{"compound": "Mg2STe", "space_group": "I-42d", "system": "(110) surface, 6.4 Å film", "method": "HISS", "remark": "doubtful: it includes the strain energy of another functional's geometry", "γ_surf [J m⁻²]": 0.50}
{"compound": "BaCaSb", "space_group": "P4/nmm", "system": "(101) surface, 12.9 Å film", "method": "HSE12s", "remark": "doubtful: it includes the strain energy of another functional's geometry", "γ_surf [J m⁻²]": 0.44}
{"compound": "ordered SrSe0.8Te0.2", "space_group": "I4/m", "system": "antimony at the selenium position, substitution level 1/16", "method": "r2SCAN", "ΔE_sub [eV]": 3.48}
{"compound": "ordered Ga0.5Al0.5N", "system": "slab model of the (010) surface, about 8 Å thick, with boron in place of the outermost gallium", "method": "HSEsol", "calculated smallest direct gap [eV]": 2.392}